Simulation summary

Within DFT-PBEsol, cubic Rb2TaCl6 (space group Fm-3m) is found to have an atomic volume of 27.4 Å³ per atom.